* Sc4BiTe2S [No. 47]: r2SCAN mean distance from Te to its 6 nearest neighbours 2.890 Å
* CuI2O6 [P21], N substituting for O (site 3 of 6), 1 in 24: PBEsol (remark: doubtful) substitution energy 3.79 eV
* CuAl2-type AgIn2, Hf on the Ag site, site fraction 1/8: r2SCAN (remark: doubtful: the k-mesh, or the interpolation on it, may be too coarse) lattice constant a 6.925 Å, lattice constant c 5.685 Å
* CoRhAs2S2 [P21]: DSH calculated band gap 1.80 eV
* Sc2PAs [No. 194], (11-20) surface plane, 3.8 Å thick: r2SCAN ionization energy 5.74 eV
* CdZn4Se2Te3 [Cm], (010) surface, 8.5 Å film: HISS electron affinity 3.35 eV
* NbVMo2F12 [No. 139]: PET-OMat-S (machine-learned potential) (remark: not the ground state) highest zone-centre vibration of the computed cell 630.3 cm⁻¹
* PuSi [No. 62], (001) surface plane, 8.4 Å thick: GAM work function 3.56 eV